Within r2SCAN on HSE06 geometries, Au on Si's site next to interstitial Fe in diamond cubic Si in Fd-3m (charge -1, spin 2, about Cs symmetry) (remark: the ground state is unsure) is found to have a net spin on all the Au atoms of 0.14 electrons, a net spin on all the Fe atoms of 2.69 electrons and a net spin on all the Si atoms of 1.17 electrons.